[LAK on r2SCAN geometries] amorphous InGaZnO4 with a low mass density of 4.75 g cm⁻³, In atom (bonded to 6 O; 2.03 Å from the defect) at an O vacancy (charge +2; the missing O was bonded to 3 In and 1 Ga; nearest metals In at 2.0 Å, Ga at 2.2 Å, In at 2.4 Å, In at 2.8 Å and Zn at 3.5 Å) (remark: such values missed their lab check, which had only other elements; a learned potential made the glass): quadrupole coupling C_Q of ¹¹⁵In = 317 MHz